tetragonal silicon disulfide [P4_12_12] was studied in HSE06+D3, where its formation enthalpy equals -0.67 eV per atom. In experiments on SiS2 (Ibam), the formation enthalpy is -250.6 kJ/mol (298 K).